Computed values

Compound, Space group, Method, Remark, Energy relative to the Pn-3m order [meV/atom]
Au2Sn3Pb, P42/mcm, hybrid DFT (HSE06), doubtful: it includes the strain energy of another functional's geometry, -8.286